{"compound": "Sn2HfF8", "space_group": "C2/m", "method": "rVV10", "lowest optical phonon at the zone centre (negative if imaginary) [cm⁻¹]": 60.95}
{"compound": "Li7O2I3", "space_group": "I4/mmm", "method": "MACE-MPA-0 (machine-learned potential)", "remark": "without LO-TO splitting", "highest zone-center phonon frequency [cm-1]": 568}
{"compound": "Mn5HgS2Te4", "space_group": "P3m1", "method": "HISS", "remark": "not the ground state", "net magnetic moment [μB/atom]": 2.08}
{"compound": "Y6Sb3AsSe2", "space_group": "C2", "method": "optB88-vdW", "calculated band gap [eV]": 0.00}